First-principles data

magnesium aluminate spinel
functional: DFT (PBEsol)
computed band gap E_g: 5.21 eV

Al2 Cd1 Cs1 Ga3 Se9 Te3 Zn3(010) surface (space group P1)
functional: r²SCAN+rVV10
surface formation energy: 0.46 J m⁻²

Al4 Au3 Pd3 Zn2(011̄3) surface (space group P3̄m1)
functional: r2SCAN meta-GGA
work function φ: 4.65 eV

Ba1 Ge1 Ru1 (space group P4/nmm)
functional: r²SCAN+rVV10
formation energy: -0.50 eV per atom